Calculated properties

r2SCAN predicts that the (C<sub>O</sub>–La<sub>Hf</sub>) defect complex in monoclinic hafnium(IV) oxide [P2<sub>1</sub>/c] (O sublattice position coordinated by 3 Hf atoms, mean separation 2.08 Å, total spin magnetization 2 μB (charge state +1), 1 μB (charge state 0), metastable state of the 0 defect) (remark: it has rearranged away from the named sites; one charge is never the lowest (negative U); such energies were too low in their lab check) has a vertical emission energy if radiative (electron capture at charge +1) of 1.27 eV and a vertical photoionization energy (electron release from charge 0) of 3.44 eV.

a mean-field microkinetic model on RPBE//rev-vdW-DF2 (worse than guessing on published processes) gives thermal ALD of TiN on N/Ti-terminated TiN(100) using TiI₄, H₂ and NH₃ in sequence (doses: 10 Pa for 2 s then 100 Pa for 10 s then 100 Pa for 10 s, with 5 s purges) (remark: this model missed its lab check; the model lacks some of a nitride's states, so a lack of growth may be false; no growth of TiN; that may be false, as this functional puts deposition too far uphill) a net N growth per cycle (400 °C) of 0.00 atoms/nm² and a net Ti growth per cycle (400 °C) of 0.00 atoms/nm².

rev-vdW-DF2 predicts that CHCHCCHCHCHC* → CHCCHCHCHC* + CH* on the Ni/Si-terminated NiSi(010) surface (b < a < c) (remark: not checked against measurements; the surface itself rearranges) has a reaction energy (each species adsorbed separately) of 0.41 eV.

RPBE//rev-vdW-DF2 gives the dissociation of adsorbed CH<sub>3</sub>CH<sub>2</sub>OH into adsorbed CH<sub>3</sub>CH<sub>2</sub>O and H on N(CH<sub>3</sub>)<sub>2</sub>-precovered Mo(110) (4.5 N(CH<sub>3</sub>)<sub>2</sub> per nm²) (1.12 nm² of surface per periodic cell) (remark: the layer rearranges into a higher form than its reference, and a lower one may exist; it binds differently on the clean surface) an energy of the transition state less that on the clean surface, both relative to the gas of 1.02 eV.

HSE06-D3(BJ)//r2SCAN+rVV10 gives the reaction Ge-O-H* + SiCl4 → Ge-O-SiCl3* + HCl (next cycle's ligand exchange; following O-H* + GeCl4 → O-GeCl3* + HCl and then O-GeCl3* + H2O → O-GeCl2(OH)* + HCl and then O-GeCl2(OH)* + H2O → O-GeCl(OH)2* + HCl and then O-GeCl(OH)2* + H2O → O-Ge(OH)3* + HCl; the grafted Ge is bonded to one O of the surface) on α-cristobalite SiO<sub>2</sub>(101) with a single-silanol density of 4.9 nm⁻² (calculated in a cell of 1.63 square nanometers) (remark: not checked against measurements) an adsorption energy before reaction (negative if bound) of -0.50 eV, a reaction energy (from the separated reactants to the separated products) of -0.48 eV, a reaction energy (from the separated reactants to the separated products, at the best site found) of -0.59 eV, a reaction energy (from the separated reactants to the adsorbed products, before desorption) of -0.78 eV and a desorption energy of the gaseous product of 0.30 eV.

optB86b-vdW predicts that a bilayer of GaSe-type Ga2SeTe (Se-Ga-Ga-Te from the bottom) in AbbA BaaB stacking (atomic planes listed from the bottom, A/B/C for anions and a/b/c for cations) (remark: not checked against measurements) has a valence band maximum relative to the vacuum above of -4.926 eV and a conduction band minimum relative to the vacuum above of -4.072 eV.

PBE0-D3(BJ)//ωB97X-D3(BJ) predicts that the gas-phase ion-pair formation e⁻ + PtHMe(cod) → PtHMe⁻ + cod⁺ + e⁻ (cod: 1,5-cyclooctadiene) (remark: not checked against measurements) has a thermochemical threshold energy at 0 K of 10.12 eV.

HSE06 gives the (Y<sub>Al</sub>–V<sub>O</sub>) defect complex in alpha-aluminum(III) oxide [R-3c] (charge -1, spin 1/2, about C1 symmetry, nucleus: O with 4 Al at 1.84 to 2.05 Å, 2.99 Å from the atom with the most spin) a net p spin on the atom (in its PAW sphere) of 0.021 electrons.

ωB97X-D3(BJ) predicts that the transition state of the gas-phase ligand exchange MoH2(EtCp)2 + SiH2Cl2 → MoH(EtCp)2Cl + SiH3Cl (singlet path) has a Mo-H distance (breaking bond) of 2.28 Å, a Mo-H Mayer bond order (breaking bond) of 0.17, a Si-Cl distance (breaking bond) of 2.42 Å, a Si-Cl Mayer bond order (breaking bond) of 0.56, a Mo-Cl distance (forming bond) of 3.12 Å and a Mo-Cl Mayer bond order (forming bond) of 0.30.

r2SCAN predicts that one impact of a neutral 25 eV Xe atom on clean Si(100)-p(2×2) asymmetric-dimer surface after addition of 10.2 Cl/nm² (θ = 0°, impact point 0.1 Å from the uppermost Si atom, impact parameter 1.85 Å to an Cl at +1.0 Å and 0.10 Å to an Si at 0 Å relative to the top, T<sub>s</sub> = 0 K) (remark: not checked against measurements; one trajectory, not a mean) has a lasting energy change (of the relaxed slab and whatever left it, at rest, over the untouched slab and the free projectile) of 3.02 eV.

rev-vdW-DF2 on r2SCAN+rVV10 geometries gives one Ta atom adsorbed on 6% biaxially tensile-strained free-standing pristine monolayer 1H-MoS<sub>2</sub> (remark: not checked against measurements; the top is a crossing of two electronic states) a barrier to pass through the sheet from its deepest site of 1.62 eV.

RPBE-D3//r2SCAN+rVV10 predicts that acetylacetone (enol) adsorbed on Ge(111), with one H on each top Ge atom (molecular adsorption, coverage 0.80 nm⁻²) (remark: not checked against measurements) has an adsorption energy (negative if bound) of -0.35 eV.